Calculated properties

1. orthorhombic Ni₅Co₆Ir [Cmmm]: SevenNet-l3i5 (machine-learned potential) formation energy per atom 0.00 eV/atom
2. cubic IrMnMoGe [F4̄3m]: r2SCAN (remark: doubtful) transverse acoustic velocity vT in polycrystalline form 2.809 km s⁻¹, Debye temperature (elastic) 387.3 K
3. orthorhombic IrSiP [Pmn2₁]: PBEsol cell volume per atom 15.0 A^3/atom
4. tetragonal AgCoTi₆ [I4/mmm]: HSE06 cell volume per atom 16.0 A^3/atom
5. cubic perovskite cesium manganese chloride, (001) in-plane biaxial strain of -1.5%: HSE06 magnetic moment 0.00 Bohr magnetons per atom
6. CrSiO3 [Pmma], spins up-up-down: LDA (remark: doubtful: it relaxed to a cell whose proportions differ from the given one's by over 8%) largest local spin magnetic moment μ_spin 3.498 μB, ΔE relative to the FM-initialised state -98.48 meV per Cr atom
7. tetragonal Rh₈Ru [I4/mmm]: PBEsol cell volume per atom 13.5 A^3/atom
8. trigonal BiCdRbBr₆ [P312], with the lattice vectors of CsCdBiBr₆: r2SCAN VRH shear modulus G 3.93 GPa, E_VRH 10.22 GPa, elastic stiffness c11 20.15 GPa, elastic stiffness c12 9.05 GPa, elastic stiffness c13 5.01 GPa
9. monoclinic Al₄Ir₆Rh₃Ag₃ [Cm]: r2SCAN smallest first-neighbour distance of aluminum 2.490 angstrom, maximum distance from Al to its first-shell neighbors 3.151 angstrom
10. hexagonal InPd₂Zn [P6₃/mmc]: GAM (remark: without LO-TO splitting) highest optical phonon frequency at Γ 189 cm^-1
11. monoclinic BaBiO3 [C2/m], +4.5% uniaxial strain along [001]: PBEsol E_strain 15.34 meV atom⁻¹, uniaxial stress (+ tensile, − compressive) 6.861 GPa
12. ZnZrO3 [R3c], on the lattice of ZnTiO3: PBEsol calculated lowest direct bandgap 4.232 eV
13. cubic CoRuV₆ [Pm3̄], [001] axis strained uniaxially by +0.5%: PET-OMat-S (machine-learned potential) E_strain 0.312 meV atom⁻¹, uniaxial stress (+ tensile, − compressive) 1.533 GPa
14. tetragonal AlInAuCuTe₄ [I4̄], (110) in-plane biaxial strain of -1.6%: r2SCAN calculated lowest direct bandgap 0.273 eV
15. Pt2Se3 [R-3m], -2% biaxial strain in the (0001) plane: r2SCAN+D3(BJ) cell length a 3.664 angstrom, lattice parameter c 51.51 angstrom, density ρ 10.43 g/cm^3, average nearest-neighbor distance 2.468 angstrom, smallest first-neighbour distance of selenium 2.422 angstrom, maximum distance from Se to its first-shell neighbors 2.502 angstrom
16. Y2Co2In [P4/mbm]: PET-OMat-S (machine-learned potential) bulk modulus B 77 GPa
17. tetragonal AgCsBr₂I [I4/mmm]: rSCAN calculated Eg 0.00 eV
18. monoclinic Hf₂UO₆ [C2/m]: PBEsol formation energy per atom -3.44 eV/atom
19. trigonal Mn₂Cr₄CAs [P3̄m1]: PBEsol density ρ 7.620 g/cm^3, average nearest-neighbor distance 2.191 angstrom, cell length a 2.728 angstrom, lattice parameter c 13.69 angstrom, mean Mn-site bond distance (CN = 12) 2.584 angstrom
20. orthorhombic As₂S₂Se [Pnnm]: r2SCAN Debye temperature (elastic) 290.4 K
21. orthorhombic Ni₄PtFe₂ [Imm2]: BEEF-vdW density of electronic states g(E) within roughly 0.2 eV on either side of the Fermi level 0.988 states/eV per atom, near-EF spin polarization -67.32 %, largest local spin magnetic moment μ_spin 2.711 μB
22. LaFeO3 [Imma], -0.8% biaxial strain in the (001) plane: PBEsol+DMFT largest paramagnetic-state d-shell local moment at long times 4.631 μB, largest instantaneous d-shell magnetic moment 4.664 μB
23. RbMg4Sb3 [P4/mmm]: LMBJ (remark: doubtful) electron effective mass m* 0.31 mₑ
24. monoclinic In₂Sc₂P₃F₃ [C2]: PET-MAD-S 1.6 (machine-learned potential) VRH shear modulus G 19.27 GPa, E_VRH 51.45 GPa, Poisson's ratio (Voigt–Reuss–Hill average) 0.335, longitudinal sound speed in the polycrystalline material 4.511 km s⁻¹, transverse acoustic velocity vT in polycrystalline form 2.247 km s⁻¹, Debye temperature (elastic) 274.6 K
25. rhombohedral HfGa₂MgO₆ [R3]: PBEsol onset of the high-absorption region (α ≥ 10/μm) 4.536 eV, reflectivity at 589 nm 13.24 %, refractive index at 589 nm 2.144, extinction coefficient at 589 nm 0.000, refractive index at 193 nm 2.547, extinction coefficient at 193 nm 1.029
26. Mo2In2C [P63/mmc], +1% biaxial strain in the (0001) plane: r2SCAN lattice strain Δd/d0 of the (0001) planes -0.571 %
27. orthorhombic VTiGe₂ [Pmm2], (100) in-plane biaxial strain of +1.5%: r2SCAN cell volume per atom 15.3 A^3/atom
28. Pt5Ru2Al7 [Cmmm]: BEEF-vdW density of electronic states g(E) within roughly 0.4 eV on either side of the Fermi level 0.397 states/eV per atom
29. monoclinic Mg₆Te₅Se [C2/m], +1.2% shear deformation between [001] and [010]: r2SCAN directional harmonic mean hole mass ⟨1/mh*⟩⁻¹ 0.379 mₑ, E_strain 0.404 meV atom⁻¹, τ_shear 0.425 GPa
30. NaBrF2 [R-3m], -3.6% biaxial strain in the (0001) plane: rMS-RPBEl median optical excitation energy 8.780 eV, E_strain 6.323 meV atom⁻¹, avg. in-plane stress (+ = tension) -1.185 GPa
31. orthorhombic Cu₂PtCo₃ [Amm2]: AM05 magnetic moment 0.90 Bohr magnetons per atom
32. monoclinic TaRbP₂O₈ [C2/m], [001] axis strained uniaxially by +1.5%: HSE06+BSE EB of the lowest-lying direct exciton 1.333 eV, optical gap (lowest bright exciton) 4.158 eV, refractive index at 589 nm including excitonic effects 1.797